With r2SCAN with HSE06 band edges, we obtain for an interstitial B atom (B_i) in α-beryllium oxide (remark: a lower state may be missing; an unsure finite-size correction; the host's gap may be too narrow) an E(-3/-1) - E_VBM of 7.52 eV and an E_CBM - E(-3/-1) of 2.04 eV.
With r2SCAN with HSE06 band edges + a polaron self-interaction correction, we obtain for an interstitial Cl atom (Cl_i) in YAG (YAG) in #230 (remark: a lower state may be missing; a charge may not be stable; the host's gap may be too narrow; the guest may have taken a host atom's site) an acceptor ionization energy (-1/0) of 3.06 eV and an E_CBM - E(-1/0) of 3.19 eV.